crystal, space group, theory, average volume per atom [Å³/atom]
rhombohedral Ce2Mn2Co15, No. 166, r2SCAN meta-GGA, 13.0